interstitial O near the interface of amorphous La2O3 on amorphous SiO2 (4.8 Å into the amorphous SiO2 from interface 2, bonded to 1 O + 1 Si at charge 0, bonded to 2 Si at charge -2, Fermi level at the VBM of amorphous La2O3, against O2 molecules) was studied in HISS (remark: one site in one model; includes a wider rearrangement of the stack; the defect moves or rebonds away from this site; not converged with the cell's size; its depth differs with its charge; not checked against measurements), where its defect formation energy E_f for q = -2 equals 3.55 eV.
The reaction 1/2 N2(g) → N(surface) on N-covered Rh(100) at a coverage of 0.9 N atoms/nm², starting from the clean surface (1.15 nm² surface cell) was studied in rev-vdW-DF2//r²SCAN+rVV10 (remark: r2SCAN+rVV10 missed its lab check), where its mean ΔE_rxn from zero up to this coverage equals -0.59 eV.
Within PBE0-D3(BJ)//ωB97X-D3(BJ), the gas-phase dissociation PMe2(SiMe3) → PMe2 + SiMe3 (remark: not checked against measurements) is found to have a bond dissociation energy at 0 K of 2.96 eV.
CH₃O* + SiI* formation from SiIOCH₃* on the (210) plane of HfSi with a terminating Si layer (unit cell edges b < c < a) was studied in harmonic transition-state theory on RPBE//rev-vdW-DF2, where its log10 k_fwd (s⁻¹) at 200 °C equals 8.2, its log10 k_fwd (s⁻¹) at 300 °C equals 9.2, its log10 k_fwd (s⁻¹) at 400 °C equals 9.8 and its log10 of the reverse reaction rate per site in s⁻¹ at unit coverages and 300 °C equals 6.4.
SiF3 adsorbed on Ru/Si-terminated CsCl-type RuSi(110) precovered with 14.4 Si per nm² (0.97 nm² cell) was studied in optB88-vdW//rev-vdW-DF2 (remark: the same calculation in rev-vdW-DF2 missed its lab check on clean surfaces), where its reaction energy to form it from the gases HF, SiH₄ and H₂ equals -4.51 eV and its ΔΔE_ads vs. clean surface (positive = weaker binding) equals 0.50 eV.
An O atom (neighbours Ga at 1.86 Å (which has 4 O), Ga at 1.89 Å (4 O), Ga at 1.90 Å (4 O)) in amorphous Ga-Zn-O with Ga:Zn = 2:1 (defect-free, melt-quenched sample 8, broadened by 1 eV, energy scale aligned to the experimental peak of ZnO) was studied in LAK with a full core hole on r²SCAN geometries (remark: not checked against measurements; a learned potential made the glass), where its O K-edge XANES peak height (absolute cross section, peak 1 of 3) equals 1.03 Mb, its O K-edge XANES peak height (absolute cross section, 2nd of 3 peaks) equals 1.25 Mb and its peak absorption cross section σ_peak at the oxygen K edge (3rd peak out of 3) equals 0.40 Mb.
a shorted FeCAP made of (001)-oriented Pca21 ZrO₂ and Mo(110) electrodes (8 cation planes thick, bcc Mo strained to fit the film, abrupt single-domain model, polarization counted from cubic fluorite, with 1 O added for each outermost cation at its top interface, polarized toward the top interface) was studied in TASK on r²SCAN+rVV10 geometries (remark: not checked against measurements), where its change in conduction band offset at the top electrode relative to the stoichiometric interface equals 0.03 eV.
CCHCHCHCC on Ir(111) with 3.9 preadsorbed N atoms per nm² (surface cell area 1.03 nm²) was studied in rev-vdW-DF2 (remark: this method missed its lab check on clean surfaces), where its ΔE_form (ref. CH₄(g) and H₂(g)) equals 7.21 eV and its ΔΔE_ads vs. clean surface (positive = weaker binding) equals 0.94 eV.
Within PBEsol on r²SCAN geometries, dissolved Rh in NbN (space group P-6m2) (rich limits set by the pure elements or spontaneous vacancies, ignoring other compounds) (remark: not checked against measurements) is found to have an equilibrium interstitial diffusion activation energy Q in the Nb-rich limit, measured from its lowest-energy site of 8.52 eV and an equilibrium interstitial diffusion activation energy Q in the N-rich limit, measured from its lowest-energy site of 11.18 eV.
A surface Hf atom (bonded to 6 O, and to O of the adsorbate; 3.0 Å below the adsorbate-free surface's top heavy atom) beside the adsorbed product of the step O-H* + Ti(OiPr)4 → O-Ti(OiPr)3* + iPrOH on amorphous HfO2 with 6.7 OH per nm² (coverage 0.84 per nm²) was studied in r²SCAN ΔSCF on r²SCAN+rVV10 geometries (remark: its lab check passed, but had no case like this; one small patch, and a learned potential made the glass; its calibration, in a metal, may not carry over; the product may have lower forms; less sure for a transition metal in a compound), where its Hf 4f7/2 BE (vs. E_vac of the adsorbate-free surface, one-point calibration to experiment) equals 20.99 eV.
A C atom (bonded to 3 H and C; 2.6 Å above the adsorbate-free surface's top heavy atom) of intact adsorbed AlEt2Cl on α-cristobalite SiO2(101) with 4.9 single silanols per nm² (coverage 0.61 per nm²) was studied in r²SCAN ΔSCF on r²SCAN+rVV10 geometries (remark: its lab check passed, but had no case like this), where its C 1s BE (vs. E_vac of the adsorbate-free surface, one-point calibration to experiment) equals 289.55 eV.
the gas-phase ion-pair formation e⁻ + Nb(O)HEt2 → Nb(O)Et2⁺ + H⁻ + e⁻ was studied in ωB97M-V//ωB97X-D3(BJ) (remark: not checked against measurements), where its thermochemical threshold at 0 K equals 8.68 eV.
Within HSE06 ΔSCF on r²SCAN+rVV10 geometries, a C atom (bonded to 2 H, C and Zn, and to Al of the surface) of intact adsorbed ZnEt2 on Al₂O₃ (amorphous, bare surface) (adsorption density 0.90 nm⁻²) (remark: not checked against measurements; one small patch, and a learned potential made the glass; at best metastable, as a reacted form is lower; a bond of the surface opens) is found to have a C 1s chemical shift relative to C bonded to 2 H, C and Zn in gas-phase Zn(C2H5)2 of 0.34 eV.
Within r²SCAN on HSE06 geometries, a Pt-on-Ti substitution (Pt(Ti)) in rutile (titania) (charge +2, spin 1, about C1 symmetry, nucleus: Ti with 6 O at 1.81 to 2.14 Å, 2.14 Å from the atom with the most spin, mean of 2 alike) (remark: hardly checked against measurements for such a metal; in a test radical the isotropic part was over 25% off the all-electron value) is found to have an A_iso(⁴⁷Ti) of 1.64 MHz and a ⁴⁷Ti anisotropic hyperfine coupling b (A∥ = a + 2b) of -0.10 MHz.
Within optB88-vdW//rev-vdW-DF2, the reaction Al(CH3)3* → Al(CH3)2* + CH3* on Al-terminated Al3Ta(110) precovered with 3.6 N(CH3)2 per nm² (1.4 nm² cell) (remark: the same calculation in rev-vdW-DF2 missed its lab check on clean surfaces' barriers; it may split as it lands; the saddle has no imaginary mode on a rigid slab; the layer rearranges into a higher form than its reference, and a lower one may exist; the barrier may be too low, as DFT didn't follow the whole path; the saddle is mainly another motion than the bond's breaking) is found to have a forward barrier E_a,fwd, referenced to the adsorbed reactant of 0.88 eV.
the saddle point for gas-phase formation of CH₃GeH₂SiH(CH₃)CH₃ from SiH(CH₃)₃ and GeH₂ by insertion (on the singlet potential energy surface) was studied in ωB97X-D3(BJ), where its r_Si–C (breaking bond) equals 2.24 angstrom, its Mayer bond order of the breaking Si–C bond equals 0.53, its forming Si–Ge bond length equals 2.43 angstrom, its Mayer bond order of the developing silicon–germanium bond equals 0.74, its forming Ge–C bond length equals 2.26 angstrom and its Mayer bond order of the developing germanium–carbon bond equals 0.60.